Computed values

Within RPBE//rev-vdW-DF2, the reaction SiFI2* → SiI2* + F* on Si/Ti-terminated C54-TiSi2(131) (axes a < b < c) (remark: the barrier may be far too high, as the path may not begin at the reactant's lowest pose; further bonds break past the saddle) is found to have an activation barrier from the adsorbed reactant of 0.40 eV.

the reaction acac* → CH3C(O)CHC(CH2)O* + H* on Sc/Si-terminated ScSi(010) (axes c < a < b) (acac: acetylacetonate) was studied in RPBE//rev-vdW-DF2 (remark: the program warned about an electronic state), where its activation barrier from the adsorbed reactant equals 0.67 eV.

SiHOC(CH3)(CHC(CH3)(O))* → SiOC(CH3)(CHC(CH3)(O))* + H* on Si-terminated CoSi2(111) was studied in optB88-vdW//rev-vdW-DF2 (remark: the same calculation in rev-vdW-DF2 missed its lab check), where its activation barrier from the adsorbed reactant equals 1.06 eV.

the reaction CH3C(C)(CH3)NH2* → CH3C(C)CH3* + NH2* on Ru(0001) was studied in RPBE//rev-vdW-DF2, where its activation barrier from the adsorbed reactant equals 1.05 eV.